theta-aluminum oxide (C2/m, monoclinic), Mg(Al)-Ga(Al) associate, charge 0, spin 1/2, on the Al site with 4 O at a mean 1.77 Å and the Al site with 6 O at a mean 1.93 Å, about C1 symmetry, nucleus: O with 2 Al at 1.72 to 1.73 Å and 1 Mg at 1.96 Å, 2.87 Å from the atom with the most spin | HSE06 (remark: HSE06, which gave the structure, may spread the hole too far) | ¹⁷O A-tensor eigenvalue of smallest magnitude: 0.77 MHz | ¹⁷O A-tensor eigenvalue of intermediate magnitude: 0.87 MHz | ¹⁷O HFC principal value A_ii (greatest in magnitude): -16.6 MHz | A_iso^core(¹⁷O): 4.60 MHz